Simulation summary

Calculations on polar orthorhombic Hf0.5Zr0.5O2 (space group 29) with cation-site Ca at 9.38% and compensating O vacancies on 4.69% of the O sublattice (zero stress, one Zr15Hf14Ca3O61 special quasirandom structure (SQS)) with r2SCAN+rVV10 (remark: a more distorted form of the stress-free polar phase is lower) yield an average Born effective charge of Ca of 2.51 e, an average Born effective charge of Hf of 5.14 e, an average Born effective charge of Zr of 5.27 e and an average Born effective charge of O of -2.60 e.